Calculated properties

When tetragonal In2AlP2As (I-4m2, tetragonal) is calculated with DFT (PBEsol), the bulk modulus is 69 GPa.

We ran DFT (PBEsol) on orthorhombic HfWTi2O8 (Pmm2, orthorhombic) (+1.5% biaxial strain in the (001) plane, other dimensions held) and found that its mean distance to the nearest neighbour is 1.894 Å, its shortest distance from Ti to its first shell of neighbours is 1.800 Å and its longest distance from Ti to its first shell of neighbours is 2.059 Å.

We ran DFT (PBEsol) on orthorhombic Ni3Ag3Sn2 (Amm2, orthorhombic) (-2% biaxial strain in the (001) plane) and found that its volume is 15.2 Å³ per atom.

When monoclinic Mg3N2O8 (P21/c, monoclinic) is calculated with mBJ (remark: doubtful), the hole mass (harmonic mean over directions) is 8.486 m_e.